## transition state in the aqueous oxidation of the Si-Ge bond of SiH(GeH3)2-GeH3 (a cluster model of SiGe) by H2SO5, 3 further explicit waters, etchant at 1 mol/L, its parts already together, one-step oxidation; at this point: Si-O forms, Ge-O forms, Si-Ge breaks, O-O breaks and 2 H transfers
B3LYP-D4/C-PCM results
Si-Ge distance (bond to the leaving group): 2.495 Å
magnitude of the imaginary frequency: 528 cm-1
Si-O distance (forming bond): 1.880 Å
angle between the forming bond and the bond to the leaving group: 72 degrees

## In-Zn-O in the amorphous phase (In:Zn at. ratio 5:1), In atom (with a share of the trapped electrons; neighbours O at 2.02, 2.16 and 2.29 Å; nearest metal In at 2.89 Å; 2.79 Å from the defect) at interstitial H (charge -1; as a hydroxyl; nearest metals Zn at 2.6 Å, In at 2.6 Å, In at 2.7 Å, In at 2.8 Å and In at 2.8 Å)
r2SCAN results
remark: such values missed their lab check, which had only other elements; a learned potential made the glass; it may ionize in a larger cell; metals trap two of the electrons, and in HSE06 such forms are almost never as stable as charge +1; includes a lasting rearrangement of the glass
quadrupole coupling C_Q of ¹¹⁵In: -418 MHz
field-gradient asymmetry η: 0.78

## clean Si0.75Ge0.25(001)-2×1, band of the wag of AsH2 bonded to Si (one mode per cell) at the reacting site after the step AsH3(g) → AsH2* + H* (at the two atoms of one dimer (bare Si and bare Si)), 2.4 nm² cell
rev-vdW-DF2 results
remark: the product may have lower forms
harmonic wavenumber: 573 cm-1

## wurtzite ZnO doped with 8.33% Ca on the cation sites, (0001) film at -1% biaxial strain, one quasi-random Zn44Ca4O48 cell, uniform polarization reversal through the layered hexagonal structure
r2SCAN+rVV10 results
remark: this method missed its lab check; real films switch at far lower fields
intrinsic coercive field from the path's steepest slope (forward): 31.8 MV/cm
intrinsic coercive field from the path's steepest slope (backward): 31.7 MV/cm

## CH2NH adsorbed on Al-terminated D023-ZrAl3(110)
detailed balance with unit sticking on rev-vdW-DF2 results
remark: this method missed its lab check on binding energies
log10 of the desorption rate constant in s⁻¹ (200 °C): -0.8
log10 of the desorption rate constant in s⁻¹ (300 °C): 2.4
log10 of the desorption rate constant in s⁻¹ (400 °C): 4.7

## NH2O⁻-mediated Ge–Si bond scission in the SiGe model cluster Ge(SiH3)3-SiH3 in water, 3 further explicit waters, etchant at 1 mol/L, direct path with no adduct
LC-ωPBE-D3(BJ)/SMD//B3LYP-D4 results
remark: this method missed its lab check; rough, as its top isn't a saddle; ωB97M-V's barriers for Ge and SiGe are far above those from measured etch rates
Gibbs energy barrier at 25 °C (largest rise from the reactants or any minimum reached first): 161.4 kJ/mol
log10 of the Eyring rate per bond in s⁻¹ (25 °C, 1 mol/L of etchant): -15.5

## clean W(110) surface, surface W atom (bonded to 10 W, and to O of the adsorbate; 0.1 Å above the adsorbate-free surface's top heavy atom; one of 3 alike) beside reacted Si(nPr)(OMe)3 (split into C5H13O2Si (on W) and CH3O (on W)), coverage 0.67 per nm²
r2SCAN+rVV10 results
remark: other products may be lower
shortest bond length W-W: 2.72 Å
longest bond length W-W: 3.20 Å
bond length W-O (to the adsorbate): 2.18 Å

## ordered Mg0.25Zn0.75Se (P-43m, no. 215), cadmium-for-magnesium substitution, an ordered alloy
HSE06 results
only stable charge: 0.00 e

## In-Zn-O in the amorphous phase (In:Zn at. ratio 1:3), H atom (of a hydroxyl; nearest O at 1.073 and 1.34 Å; its O has Zn at 1.91 Å (which has 4 O), In at 2.16 Å (5 O), In at 2.17 Å (6 O)) at interstitial H (charge +1; as a hydroxyl; nearest metals Zn at 2.4 Å, Zn at 2.5 Å, In at 2.6 Å, In at 2.7 Å and In at 2.7 Å)
LAK on r2SCAN geometries results
remark: such values missed their lab check, which had only other elements; a learned potential made the glass
quadrupole coupling C_Q of ²H: 0.071 MHz
field-gradient asymmetry η: 0.14

## clean m-HfO2(-111), surface O atom (bonded to 3 Hf, and to S of the adsorbate; 0.2 Å below the adsorbate-free surface's top heavy atom) beside reacted SF4 (split into F3S (on Hf and O) and F (on Hf)), coverage 0.76 per nm²
PBEsol ΔSCF on r2SCAN+rVV10 geometries results
remark: its lab check passed, but had no case like this; other products may be lower
core-level O 1s binding energy (from the vacuum level of the adsorbate-free surface, calibrated to one measured line): 538.60 eV
core-level O 1s binding-energy shift (relative to the substrate's own line): 2.95 eV

## amorphous In-Ga-Zn-O (In:Ga:Zn = 5:1:3), In atom (bonded to 5 O; 2.44 Å from the defect) at interstitial H (charge +1; as a hydroxyl; nearest metals Zn at 2.4 Å, Ga at 2.4 Å, In at 2.4 Å, In at 2.5 Å and Zn at 2.6 Å)
LAK on r2SCAN geometries results
remark: such values missed their lab check, which had only other elements; a learned potential made the glass
quadrupole coupling C_Q of ¹¹⁵In: -332 MHz

## Ru2Al3 (I4/mmm, no. 139), manganese diffusion by exchange with a vacancy, on Al's site, paired with a vacancy of Al
r2SCAN results
remark: not checked against measurements
solute-vacancy binding energy (positive if they attract): -0.02 eV

## a Si dangling bond (backed by three Si) near the interface of HfSiO4 on Si(001), 0.5 Å into the Si from interface 2, the lower (001) face of Si against HfSiO4, total charge +1, reaction: Si-H → bare Si + H in a nearby bond
r2SCAN + harmonic transition-state theory results
remark: one path at one site in one model; only H's modes are counted; no tunnelling; the same calculation in HSE06 missed its lab check
kinetic isotope effect on the reverse rate, hydrogen over deuterium (at 125 °C): 1.9
kinetic isotope effect on the reverse rate, hydrogen over deuterium (at 400 °C): 1.6

## breaking of the W-O bond in a cluster model of WO3, WO2(OH)-OWO2OH, on reaction with HF in the aqueous phase, no further explicit waters, etchant at 1 mol/L, a path on which the metal first binds the new group
B3LYP-D4/C-PCM results
remark: this method missed its lab check; the metal has fewer neighbors than in many solids, so may react far more easily than its film; the metal may hold too few waters; ωB97M-V's barriers on metals are below measured ones; forms with a further bridge, which can be much lower, were left out
Gibbs energy rise at 25 °C (between the two points that set ωB97M-V's barrier): 44.8 kJ/mol

## amorphous In-Ga-Zn-O (In:Ga:Zn = 2:1:3), O atom (bonded to 1 In, 2 Ga and 1 Zn; 3.34 Å from the defect) at two interstitial H from a split H2 (charge 0; as one H on metal and a hydroxyl; the metals nearest to either H are Zn at 1.7 Å, Zn at 1.8 Å, Zn at 2.2 Å, In at 2.6 Å and In at 2.8 Å)
r2SCAN results
remark: such values missed their lab check; a learned potential made the glass
quadrupole coupling C_Q of ¹⁷O: 3.49 MHz
field-gradient asymmetry η: 0.70

## α-cristobalite SiO2(101) with 4.9 NH2 per nm², etch step (*O)3Si(NH2) + HF(g) → (*O)3SiF + NH3(g) (HF replacing NH2), 1.63 nm² cell
RPBE//r2SCAN+rVV10 results
remark: r2SCAN+rVV10 missed its lab check on barriers; the surface is metastable, as it has a lower form
activation barrier (from the adsorbed state): 1.00 eV
transition-state energy (relative to the separated reactants): 0.53 eV
reverse barrier (from the adsorbed products): 1.42 eV